Hf3NbC2N2 [R-3m] / DFT (r2SCAN) / maximum ρλ over the transport axes: 13.8 ×10⁻¹⁶ Ω m²
Hf3C2 [Fddd] / DFT (r2SCAN) / maximum ρλ over the transport axes: 37.7 ×10⁻¹⁶ Ω m²